{"compound": "Ag2BeSnS4", "space_group": "I-42m, tetragonal", "method": "crystal optics for second-harmonic generation (r2SCAN+rVV10's bands, shifted to HSE06's gap)", "minimum phase-matchable second-harmonic wavelength λSH [nm]": 1089, "birefringence at 1550 nm": 0.064}
{"compound": "K3Ta(O2)4 (potassium tetraperoxotantalate)", "space_group": "I-42m, tetragonal", "method": "crystal optics for second-harmonic generation (r2SCAN's bands, shifted to HSE06's gap)", "minimum phase-matchable second-harmonic wavelength λSH [nm]": 500, "birefringence at 1064 nm": 0.016, "walk-off angle ρ for the best phase-matched direction at 1064 nm [°]": 0.4}